Simulation summary

Compound & Space group & System & Functional & Remark & Result & experiment \\
\hline
ZnSrOSe & P6$_3$mc, hexagonal & - & r2SCAN meta-GGA & - & lattice thermal conductivity in its best direction at 300 K by the Boltzmann equation in r2SCAN 5.68 W/(m K) & - \\
Ge$_3$As$_2$P(2 0 $\bar{1}$) & C2/m, monoclinic & - & r²SCAN+rVV10 & - & ionization energy 5.21 eV & - \\
ZnCu$_2$GeTe$_2$S$_2$ & C2, monoclinic & - & Boltzmann equation in r²SCAN+rVV10 & - & share of the lattice thermal conductivity that is tunnelling between modes at 300 K by the Boltzmann equation in r2SCAN 1.18 %; ratio of the best direction's lattice thermal conductivity to the worst's at 300 K by the Boltzmann equation in r2SCAN 1.04; lattice thermal conductivity in its worst direction at 300 K by the Boltzmann equation in r2SCAN 6.51 W/(m K); mean width of the phonons, as a share of their frequency, in r2SCAN with dispersion forces at 300 K 1.8 %; mean lattice thermal conductivity at 300 K by the Boltzmann equation in r2SCAN 6.68 W/(m K) & - \\
VCoB3 & Cmcm & - & r2SCAN meta-GGA & - & resistivity at 300 K of a square wire 8 nm wide in r2SCAN, with any correction for spin-orbit coupling 25.6 μΩ cm; Drude lifetime of the electrons at 300 K in r2SCAN, with any correction for spin-orbit coupling 23.9 fs; phonon-limited resistivity at 77 K by Ziman's formula in r2SCAN, with any correction for spin-orbit coupling 0.69 μΩ cm; plasma energy in r2SCAN, with any correction for spin-orbit coupling 3.62 eV; rise of the phonon-limited resistivity with temperature at 300 K in r2SCAN, with any correction for spin-orbit coupling 0.486 % per K; ratio of the highest to the lowest resistivity by direction in r2SCAN, with any correction for spin-orbit coupling 2.06 & - \\
Ti$_4$Li$_2$O$_9$ & P$\bar{3}$c1, trigonal & - & r²SCAN+rVV10 & - & formation energy -3.19 eV per atom & - \\
α-Be$_3$N$_2$ & - & - & r²SCAN+rVV10 & - & density 2.75 g/cm³; energy above competing phases -1242 meV/atom; cohesive energy 5.51 eV/atom & density = 2.71 g/cm³ (α, cubic, theoretical) \\
ZrOTe & P4/nmm, tetragonal & - & an optimally tuned hybrid (PBE-based, with a spin-orbit correction) & - & calculated excess of the least direct gap over the band gap, by the optimally tuned hybrid 0.19 eV & - \\
Mg2SnF6 & P-31m & - & r²SCAN+rVV10 & - & formation energy -3.35 eV per atom & - \\
Nb$_2$Cu$_2$O$_7$ & P$\bar{1}$, triclinic & - & r²SCAN+U & without scattering by spins & lattice thermal conductivity along a at 300 K by the Boltzmann equation in r2SCAN+U 2.54 W/(m K); lattice thermal conductivity along b at 300 K by the Boltzmann equation in r2SCAN+U 1.56 W/(m K); lattice thermal conductivity along c at 300 K by the Boltzmann equation in r2SCAN+U 1.55 W/(m K); lattice thermal conductivity in its best direction at 300 K by the Boltzmann equation in r2SCAN+U 2.78 W/(m K); mean lattice thermal conductivity with one isotope of each element at 300 K by the Boltzmann equation in r2SCAN+U 1.92 W/(m K) & - \\
Co$_4$Fe$_3$Si(11$\bar{2}$0) & R$\bar{3}$m, rhombohedral & - & r2SCAN meta-GGA & - & work function 4.87 eV & - \\
InScSe$_2$ & R$\bar{3}$m, rhombohedral & - & G0W0 with spin-orbit coupling & - & calculated band gap 0.89 eV & - \\
Y2B4C & Immm & (112) surface & r2SCAN meta-GGA & - & work function 3.02 eV & - \\